First-principles data

Calculations on a Ga atom (bonded to 4 O; 2.99 Å from the defect) at an O vacancy holding one H (charge -1; as H on metal; the missing O was bonded to 1 In and 2 Zn; nearest metals Zn at 1.9 Å, In at 2.2 Å, Zn at 2.4 Å, Ga at 3.0 Å and Zn at 3.5 Å) in a-InGaZnO4 with LAK on r2SCAN geometries (remark: such values missed their lab check; a learned potential made the glass; metals trap two of the electrons, and in HSE06 such forms are almost never as stable as charge +1) yield a ⁷¹Ga quadrupole coupling constant (C_Q) of 15.6 MHz.